Simulation summary

formula	symmetry	system	method	remark	result
YAl$_{3}$N$_{4}$	Cm, no. 8	Al-site Sn (SnAl), alloy with ordered site occupancy, 2a crystallographic site with 4 adjacent nitrogen atoms, 1.96 Å away on average	HSE06	-	r$_{min}$(Sn–N), charge state q = +1 2.07 Å; off-centre displacement of the Sn atom at charge +1 0.05 Å; r$_{min}$(Sn–N), charge state q = -1 2.18 Å; off-centre displacement of the Sn atom at charge -1 0.15 Å
gallium zinc oxide (amorphous, 2 Ga per 1 Zn)	-	O atom (bonded to 2 Ga and 1 Zn; 3.95 Å from the defect) at interstitial H (charge +1; as a hydroxyl; nearest metals Zn at 2.2 Å, Zn at 2.4 Å, Zn at 2.5 Å, Ga at 2.7 Å and Zn at 2.9 Å)	HSE06 on r2SCAN geometries	such values missed their lab check; a learned potential made the glass	¹⁷O NMR quadrupolar coupling parameter C_Q 5.80 MHz
reaction Ni(CH2CHCH2)(Cp)* → Ni(CH2CHCH)(Cp)* + H* on Al/Ni-terminated NiAl(110) precovered with 2.1 CH2CHCH2 per nm²	-	periodic surface cell of 0.94 square nanometres	harmonic transition-state theory on RPBE//rev-vdW-DF2	may be too fast, as any rise to the separated fragments isn't counted; the reactant is unbound in this method, so this means little	log10 k$_{fwd}$ (s⁻¹) at 200 °C -2.2; log10 k$_{fwd}$ (s⁻¹) at 300 °C 0.4; log10 k$_{fwd}$ (s⁻¹) at 400 °C 2.2
4H-SiC	P63mc	La on Si's site, 4H polytype, quasi-cubic (k) Si site, charge -1, no free-carrier scattering, averaged over directions	PBEsol (partly with r2SCAN force constants) + T-matrix and Boltzmann transport	the same calculation in r2SCAN missed its lab check on dopants that give free carriers; the defect's scattering is probably a little low; rough, as it's largely extrapolated to long waves; from a small supercell, whose images affect the defect strongly	phonon heat conductivity for 1 × 10²¹ defects per cubic centimeter at room temperature 33.2 W/(m K)
Ga$_{2}$O$_{3}$ with an amorphous structure	-	O atom (bonded to 3 Ga; 2.47 Å from the defect) at an O vacancy (charge +2; the missing O was bonded to 3 Ga; nearest metals Ga at 1.8 Å, Ga at 2.2 Å, Ga at 2.4 Å, Ga at 2.4 Å and Ga at 3.2 Å)	r2SCAN	not checked against measurements; a learned potential made the glass; includes a lasting rearrangement of the glass; without the cell's charged background, about 0.2 eV higher per unit of positive charge; with the core hole its sign may differ	O 1s XPS binding energy shift (initial-state approximation) referenced to the mean of all O sites in the defect-free film 0.31 eV; initial-state oxygen 1s core-electron binding energy minus that of the same atom without the defect 0.68 eV
H-saturated Si$_{0.5}$Ge$_{0.5}$(100)-(2×1) with one H per dimerized surface atom	-	band of the Ge-H stretch of GeH bonded to two Ge and Si (one mode per cell), slab model with a cell area of 1.2 nm²	PBEsol	one random arrangement of the alloy	d$_{avg}$ of the bonds involved in the stretching mode 1.548 Å
gaseous CuCp(OH2)	-	name: aqua(cyclopentadienyl)copper	binary-encounter-Bethe (BEB) theory on Hartree-Fock orbitals with an ωB97M-V threshold	not checked against measurements; Hartree-Fock's electronic state may differ from DFT's	electron-impact TICS at 50 eV 15.5 Å²; electron-impact TICS at 70 eV 16.7 Å²; electron-impact TICS at 100 eV 16.7 Å²; electron-impact TICS at 200 eV 14.1 Å²; electron-impact TICS at 500 eV 8.88 Å²; electron-impact TICS at 1000 eV 5.58 Å²
uncovered (110) face of tungsten	-	C atom (in C4H12N2Sn; bonded to 3 H and N; one of 4 alike) of reacted Sn(NMe2)4 (split into C4H12N2Sn (on W) and 2 × C2H6N (on W)), surface concentration Γ = 0.88 nm⁻²	r2SCAN on r2SCAN+rVV10 geometries	other products may be lower; the hole is probably overscreened in this small cell; a charge-transfer final state, so the main line may lie higher	Bader charge of C with the core hole (hole charge included) -0.74 e; Bader electrons gained by the adsorbate upon core-hole creation (overestimates the charge transfer) 0.75
ZrFCl$_{3}$ → ZrCl$_{3}$ + F (gas phase)	-	-	CCSD(T)//ωB97X-D3(BJ)	not checked against measurements	bond strength (BDE, 0 K) 6.52 eV
amorphous phase of In-Ga-Zn-O with 4:2:3 cation stoichiometry	-	H atom (neighbours In at 2.01 Å (which has 5 O), In at 2.18 Å (5 O); nearest O at 1.86 and 2.15 Å) with the most spin in its sphere at interstitial H (charge 0; as H on metal; nearest metals In at 2.0 Å, In at 2.2 Å, Ga at 2.3 Å, In at 2.5 Å and In at 3.3 Å)	HSE06 on r2SCAN geometries	a learned potential made the glass; this form is never the stable one in HSE06	s-like net spin within the atom's PAW radius 0.248 electrons
(111)-oriented palladium with a clean surface	-	etch step CF4(g) → CF3 (on 1 Pd) + F (on 3 Pd) (CF4 breaking its C-F bond), in-plane supercell area: 1.05 nm2	r2SCAN+rVV10	r2SCAN+rVV10's magnetism here may be an artefact	F-C separation at the saddle point (bond broken in the reaction) 2.20 Å; ω$_{imag}$ at the TS, lower bound on its absolute value 186 cm^-1
SiGe (F-43m) with Ga on 3.12% of the Si sites (7.3×10²⁰ cm⁻³)	-	ordered alloy, periodic array of neutral dopants, at the undoped r2SCAN lattice, no spin-orbit coupling	r2SCAN	not checked against measurements	band velocity at the Fermi surface normalized to the undoped band's (corrected for the dopant array's band folding) 1; Bloch spectral weight of the unfolded band at the Fermi level E$_{F}$ 92 %; Ga-derived fraction of the band at the Fermi level E$_{F}$ 4.3 %; replaced-atom character of the undoped band at the Fermi surface 1.3 %
CaRh$_{2}$Si$_{2}$	I4/mmm, no. 139	r2SCAN-optimized geometry	PBEsol + Boltzmann transport with a constant mean free path	not checked against measurements	three-axis-averaged transverse orbital Δρ/ρ(0) at Bℓ = 100 T nm (ℓ the mean free path) 0.68 %; three-axis-averaged transverse orbital Δρ/ρ(0) at Bℓ = 1000 T nm (ℓ the mean free path) 18 %; longitudinal orbital magnetoresistance Δρ/ρ at Bℓ = 100 T nm, averaged over three axes 0.16 %; longitudinal orbital magnetoresistance Δρ/ρ at Bℓ = 1000 T nm, averaged over three axes 8.0 %
a-Ta$_{2}$O$_{5}$ (4.7 OH/nm²)	-	reaction Ru(tmm)(CO)3 → Ru(tmm)(CO)2* + CO (Ru(tmm)(CO)3 = tricarbonyl(trimethylenemethane)ruthenium) at a full inhibitor layer of butanethiol (bound by BuSH + OH* → C4H9S* + H2O; 3.1 per nm²), A = 1.27 nm², P = 10 Pa	transition-state theory on rev-vdW-DF2//r2SCAN+rVV10	not checked against measurements; from a constrained structure, not a true saddle; one patch of a glass that a learned potential made; the slab has a lower form; with estimated vibrations	Arrhenius activation energy referenced to the adsorbed state at 250 °C 1.73 eV; log10 of the forward rate constant from the adsorbed state (s⁻¹) at 250 °C -3.9; decadic logarithm of the reverse reaction rate constant, k in s⁻¹, at 250 °C 11.9; log10 of the fraction of impinging molecules that react at 250 °C -17.2
polar orthorhombic (Pca21) HfO2 with Ba on 3.12% of the cation sites and compensating vacancies on 1.56% of the O sites	-	(111) film at -3% biaxial strain, one quasi-random Hf31BaO63 cell, uniform polarization reversal through the tetragonal structure	r2SCAN+rVV10	not checked against measurements; the tetragonal structure is no minimum here, so the path may pass by others	switching barrier E$_{b}$ 93.5 meV per formula unit; energy of the polarization-reversed state with respect to the starting state, for a fixed dopant arrangement 84.6 meV per formula unit; half of the polarisation reversal 2P_s along the c-axis 56.2 μC/cm²; OOP spontaneous polarization 33.9 μC/cm²
amorphous MoO3 with 4.1 OH per nm² (a model of molybdenum's native oxide)	-	reaction [C4H9S]* + MoO2Cl2 → Cl* + [C4H9S]MoO2Cl at a full inhibitor layer of butanethiol (bound by BuSH + OH* → C4H9S* + H2O; 4.1 per nm²), less one molecule per cell,, 1.46 nm² cell, gas at 10 Pa	transition-state theory on rev-vdW-DF2//r2SCAN+rVV10	not checked against measurements; from a constrained structure, not a true saddle; in the adsorbed product the ligand only bridges to the surface; its electronic state is in doubt; one patch of a glass that a learned potential made; with estimated vibrations	base-10 logarithm of the per-site net rate in s⁻¹ at 250 °C, assuming no competing reactions -4.3; base-10 logarithm of the per-site net rate in s⁻¹ at 400 °C, assuming no competing reactions -3.3; base-10 logarithm of the per-site net rate in s⁻¹ at 550 °C, assuming no competing reactions -2.7